{"compound": "Y-Ru-Ga compound YRu2Ga3", "space_group": "Cmcm", "method": "r2SCAN meta-GGA", "⟨V_Bader⟩(Y) [Å3]": 16.3, "⟨V_Bader⟩(Ru) [Å3]": 19.9, "⟨V_Bader⟩(Ga) [Å3]": 15.8}
{"compound": "RbPbPO4", "space_group": "P21/m", "method": "r2SCAN meta-GGA", "⟨V_Bader⟩(Rb) [Å3]": 26.5, "⟨V_Bader⟩(Pb) [Å3]": 24.9, "⟨V_Bader⟩(P) [Å3]": 2.9, "⟨V_Bader⟩(O) [Å3]": 17.2}
{"compound": "Sr3In2Si4 (strontium indium silicide)", "space_group": "C2/m", "method": "r2SCAN meta-GGA", "⟨V_Bader⟩(Sr) [Å3]": 20.3, "⟨V_Bader⟩(In) [Å3]": 24.7, "⟨V_Bader⟩(Si) [Å3]": 30.3}
{"compound": "C16H12F2N2O2", "space_group": "P-1", "method": "r²SCAN+rVV10", "⟨V_Bader⟩(C) [Å3]": 9.0, "⟨V_Bader⟩(H) [Å3]": 6.0, "⟨V_Bader⟩(O) [Å3]": 16.3, "⟨V_Bader⟩(N) [Å3]": 18.2, "⟨V_Bader⟩(F) [Å3]": 15.9}
{"compound": "SrFeAlO4", "space_group": "I-4", "method": "r²SCAN+U", "⟨V_Bader⟩(Sr) [Å3]": 18.2, "⟨V_Bader⟩(Fe) [Å3]": 9.4, "⟨V_Bader⟩(Al) [Å3]": 3.6, "⟨V_Bader⟩(O) [Å3]": 18.2}
{"compound": "Rb2KMoF6 (rubidium potassium molybdenum fluoride)", "space_group": "Fm-3m", "method": "r²SCAN+U", "⟨V_Bader⟩(Rb) [Å3]": 28.1, "⟨V_Bader⟩(K) [Å3]": 17.3, "⟨V_Bader⟩(Mo) [Å3]": 12.4, "⟨V_Bader⟩(F) [Å3]": 16.9}
{"compound": "Zr-Co-Al compound ZrCoAl", "space_group": "P-62m", "method": "r2SCAN meta-GGA", "⟨V_Bader⟩(Zr) [Å3]": 14.3, "⟨V_Bader⟩(Co) [Å3]": 21.7, "⟨V_Bader⟩(Al) [Å3]": 11.2}
{"compound": "K4Pu3TiSe8 (potassium plutonium titanium selenide)", "space_group": "R-3m", "method": "r²SCAN+rVV10", "⟨V_Bader⟩(K) [Å3]": 21.4, "⟨V_Bader⟩(Pu) [Å3]": 21.6, "⟨V_Bader⟩(Ti) [Å3]": 11.8, "⟨V_Bader⟩(Se) [Å3]": 36.9}
{"compound": "Ca-Y-Ag compound CaY4Ag5", "space_group": "P4/mmm", "method": "r2SCAN meta-GGA", "⟨V_Bader⟩(Ca) [Å3]": 15.4, "⟨V_Bader⟩(Y) [Å3]": 17.2, "⟨V_Bader⟩(Ag) [Å3]": 31.4}
{"compound": "Ba-Pt-In-Sn compound Ba3PtIn3Sn2", "space_group": "P-62m", "method": "r2SCAN meta-GGA", "⟨V_Bader⟩(Ba) [Å3]": 28.1, "⟨V_Bader⟩(Pt) [Å3]": 31.4, "⟨V_Bader⟩(In) [Å3]": 28.5, "⟨V_Bader⟩(Sn) [Å3]": 39.0}
{"compound": "Pd-In compound Pd3In7", "space_group": "Im-3m", "method": "r2SCAN meta-GGA", "⟨V_Bader⟩(Pd) [Å3]": 20.6, "⟨V_Bader⟩(In) [Å3]": 21.8}
{"compound": "NpNi4Au", "space_group": "F-43m", "method": "r2SCAN meta-GGA", "⟨V_Bader⟩(Np) [Å3]": 17.4, "⟨V_Bader⟩(Ni) [Å3]": 11.8, "⟨V_Bader⟩(Au) [Å3]": 18.8}
{"compound": "LiBaGaAs2 (lithium barium gallium arsenide)", "space_group": "C2/m", "method": "r2SCAN meta-GGA", "⟨V_Bader⟩(Li) [Å3]": 3.5, "⟨V_Bader⟩(Ba) [Å3]": 28.5, "⟨V_Bader⟩(Ga) [Å3]": 17.8, "⟨V_Bader⟩(As) [Å3]": 35.6}
{"compound": "Y-Cu-Zn compound Y3Cu2Zn9", "space_group": "Immm", "method": "r2SCAN meta-GGA", "⟨V_Bader⟩(Y) [Å3]": 15.8, "⟨V_Bader⟩(Cu) [Å3]": 16.1, "⟨V_Bader⟩(Zn) [Å3]": 17.6}
{"compound": "C12H15IO6", "space_group": "P21", "method": "r²SCAN+rVV10", "⟨V_Bader⟩(C) [Å3]": 8.4, "⟨V_Bader⟩(H) [Å3]": 5.0, "⟨V_Bader⟩(O) [Å3]": 14.5, "⟨V_Bader⟩(I) [Å3]": 40.9}
{"compound": "Ca-Ru-Zn compound Ca2RuZn2", "space_group": "Immm", "method": "r2SCAN meta-GGA", "⟨V_Bader⟩(Ca) [Å3]": 15.0, "⟨V_Bader⟩(Ru) [Å3]": 32.1, "⟨V_Bader⟩(Zn) [Å3]": 22.8}